Q: What does r²SCAN give for Cu1 O6 W1 Zn2 in No. 1?
A: The calculated least direct gap is 1.62 eV and the calculated band gap with spin-orbit coupling is 1.49 eV.

Q: What does r²SCAN give for Ag3 Al1 La2 in No. 69?
A: The states at the Fermi level per eV per atom of its element (La 5d) is 1.18, the states at the Fermi level per eV per atom of its element (La 4f) is 0.14, the states at the Fermi level per eV per atom of its element (Ag 4d) is 0.063 and the states at the Fermi level per eV per atom of its element (Al 3p) is 1.05.

Q: What does r²SCAN give for Bi1 Gd1 O4 in No. 14?
A: The mean Bader basin volume (Gd) is 14.4 Å³, the mean Bader basin volume (Bi) is 12.8 Å³ and the mean Bader basin volume (O) is 13.9 Å³.

Q: What does r²SCAN give for Ba2 Ga3 Pd2 in No. 12?
A: The quadrupole coupling size (Pd) is 144 MHz and the highest NQR line (Pd) is 40.6 MHz.

Task: estimate the r²SCAN result for In1 La2 Pd4 Sn1 in No. 164.
Answer: calculated band gap with spin-orbit coupling 0.00 eV

Q: What does r2SCAN+rVV10 give for Ir1 Pt1 S4 in No. 12 (remark: metallic, and in good metals electrons carry most of the heat)?
A: The bulk over shear modulus is 1.67, the longitudinal sound speed is 4.06 km/s, the transverse sound speed is 2.34 km/s, the mean sound speed is 2.60 km/s, the Debye temperature is 299 K and the minimum lattice thermal conductivity is 0.72 W/(m K).

Q: What does r²SCAN give for Sr2LaAu2 in P4/mbm?
A: The calculated band gap is 0.0 eV.

Task: estimate the r²SCAN result for Au1 Cu14 Pt1 in No. 38.
Answer: states at Fermi level with spin-orbit coupling 0.29 per eV per atom

Q: What does r²SCAN give for La6NiRhIr2 in R3?
A: The colour CIELAB (L*) is 74, the colour CIELAB (a*) is 0.00, the colour CIELAB (b*) is -1 and the colour CIELAB (C*) is 1.

Q: What does r2SCAN+rVV10 give for Cl3 I1 Sn2 in No. 12?
A: The hole mass (at 21° from the normal to the ab plane) is 1.7 m_e, the hole mass (along b) is 4.4 m_e and the hole mass (at 4° from [10−1]) is 4.4 m_e.

Task: estimate the r²SCAN result for Bi1 Cu2 Sc2 in No. 127.
Answer: mean Bader charge (Sc) 1.52 e, mean Bader charge (Cu) -1.07 e and mean Bader charge (Bi) -0.90 e

Task: estimate the r2SCAN shifted to the HSE06 gap + SOC result for Au1 Pb4 Rb3 in No. 59.
Answer: calculated onset above band gap 0.10 eV, onset of direct absorption at 10 per μm 1.15 eV, direct absorption at 589 nm 45 per μm and efficiency of an ideal solar cell 0.5 μm thick by direct absorption 21.1 %

Q: What does r²SCAN give for B1 Ce1 N2 in No. 2?
A: The magnetic moment is 0.2 μB/atom.

Q: What does r²SCAN give for Al1 B2 Cr2 in No. 65?
A: The electrons per atom (filled shells, Cr 3d) is 5.3, the band centre from the Fermi level (filled shells, Cr 3d) is -2.45 eV, the electrons per atom (filled shells, Al 3p) is 2.0, the band centre from the Fermi level (filled shells, Al 3p) is -4.40 eV, the electrons per atom (filled shells, B 2p) is 2.5 and the band centre from the Fermi level (filled shells, B 2p) is -5.43 eV.

Task: estimate the r2SCAN+rVV10 result for La5 P2 Si2 in No. 64.
Answer: electrons per atom (filled shells, La 5d) 2.1, electrons per atom (filled shells, La 4f) 0.2, band centre from the Fermi level (filled shells, La 4f) -1.78 eV, electrons per atom (filled shells, Si 3p) 2.9, band centre from the Fermi level (filled shells, Si 3p) -2.03 eV and electrons per atom (filled shells, P 3p) 3.8

Q: What does r²SCAN give for Al7 Ga1 Zn4 in No. 164?
A: The volume is 16 Å³/atom.